According to HSE06-D3(BJ)//r²SCAN+rVV10, the reaction O-H* + O-SiH(NMe2)2* → (O)2SiH(NMe2)* + HNMe2 (later ligand exchange; following O-H* + SiH(NMe2)3 → O-SiH(NMe2)2* + HNMe2; the grafted Si is bonded to one O of the surface) on amorphous SiO₂ with a surface OH concentration of 4.1 per nm² (surface cell area 1.45 nm²) (remark: not checked against measurements; one patch of a glass that a learned potential made) has a reaction energy (to the separated products) of 0.30 eV, a reaction energy (to the adsorbed products, before desorption) of -0.11 eV and a desorption energy of the gaseous product of 0.42 eV.
According to ωB97M-V//r²SCAN+rVV10, the reaction N-H* + Hf(MeCp)2Me2 → N-Hf(MeCp)2Me* + CH4 (with that N pulled off the surface in the product's settled form, so that the unit has no bond to the surface; Hf(MeCp)2Me2 = dimethylbis(methylcyclopentadienyl)hafnium) on AlN(0001) fully covered by NH₂ and NH₃ in a 3:1 ratio, one per top Al site (1.00 nm² surface unit cell) (remark: not checked against measurements; a product has no bond to the surface, and might desorb; the polar slab has an unscreened field) has a reaction energy (from the separated reactants to the adsorbed products) of -0.34 eV, a reaction energy (from the separated reactants to the separated products) of -0.08 eV, a reaction energy (from the separated reactants to the separated products, with the surface annealed) of -0.13 eV and a desorption energy of the gaseous product of 0.27 eV.